Computed values

trigonal Lu1 Mo6 Zr2 (P-3m1) was studied in DFT-PBE, where its volume equals 18.6 Å³ per atom. tetragonal Ba1 Si1 Tc1 (P4/nmm) was studied in DFT-PBE, where its magnetic moment equals 0.00 μB per atom. Within r²SCAN+rVV10, orthorhombic Ba1 Co4 Th4 (Pmmn) is found to have a volume of 23.7 Å³ per atom. Within golden rule with model ε(q) on k·p from HSE with spin-orbit coupling, exact exchange interpolated by composition, Ga3InAs4 (ε = +1.7%) is found to have a log10 of the direct electron Auger coefficient Cn of -30.19 cm⁶/s and a log10 of the direct hole Auger coefficient Cp of -27.90 cm⁶/s. F|Si5|H at +3% strain with 16×10¹² electrons per cm² was studied in Quantum ESPRESSO (PBE, charged gate), where its Stark shift of the gap equals 11 meV. tetragonal F4 Li1 O2 Tc1 (P-421m) was studied in r²SCAN+rVV10, where its magnetic moment equals 0.00 μB per atom. Within two-component LDA, tetragonal Gd1 Y2 Zn3 (P4/mmm) is found to have a positron lifetime in the perfect crystal of 179 ps. Within DFT-r2SCAN, tetragonal Cs3 F1 O4 W1 (I4/mcm) is found to have a theoretical band gap of 5.57 eV. the anion-first Al4AsSb3-on-GaIn3Sb4 heterojunction at a strain of +0.6% was studied in VASP (PBE) (remark: positive if it keeps its carrier in the second material), where its valence band offset equals 0.203 eV and its conduction band offset equals 0.392 eV. orthorhombic La1 Se3 Y1 (Pnma) was studied in the study of doping limits (r²SCAN, against HSE06's band edges), where its p-type doping limit above the valence-band top equals -0.30 eV, its n-type doping limit below the conduction-band bottom equals -0.21 eV and its higher doping limit equals -0.21 eV. Within an optimally tuned hybrid (PBE-based, with a spin-orbit correction), rhombohedral Ge1 Na2 O6 Te1 (R3) is found to have a theoretical excess of the least direct gap over the band gap, by the optimally tuned hybrid of 0.13 eV. the K2NiF4-type Sr2HfO4(0 0 1) surface was studied in DFT-r2SCAN, where its surface energy equals 0.94 J/m².